Calculated properties

r²SCAN gives AuPd₂ (space group Immm, orthorhombic) a transverse speed of sound in a polycrystal of 1.565 km/s and an elastic Debye temperature of 210.2 K.